Calculations on Co2CrVO8 in Cm (element: Li) with r2SCAN+U yield an average Li insertion potential of 4.10 V and an interstitial lithium storage capacity of 75 mAh/g.

Calculations on FeCrO3(PO4) in P1 (element: Li) with r2SCAN+U yield an average Li insertion potential of 3.96 V and an interstitial lithium storage capacity of 104 mAh/g.

With r2SCAN+U, we obtain for SrNiTeO6 in P312 (element: Li) an average Li insertion potential of 3.56 V and an interstitial lithium storage capacity of 71 mAh/g.

Calculations on FeF4 in P2_1/c (element: Li) with r²SCAN yield an average Li insertion potential of 5.86 V and an interstitial lithium storage capacity of 193 mAh/g.

With r2SCAN+U, we obtain for MnO2 in P6_3/m (element: Li) an average Li insertion potential of 3.37 V and an interstitial lithium storage capacity of 100 mAh/g.

With r2SCAN+U, we obtain for Fe2Cr3O12 in Pbcn (element: Li) an average Li insertion potential of 3.36 V and an interstitial lithium storage capacity of 29 mAh/g.

With r2SCAN+U, we obtain for ZnCrF7 in Imma (element: Li) an average Li insertion potential of 6.03 V and an interstitial lithium storage capacity of 104 mAh/g.

With r²SCAN, we obtain for GdCu3O6 in C2/m (element: Li) an average Li insertion potential of 3.84 V and an interstitial lithium storage capacity of 59 mAh/g.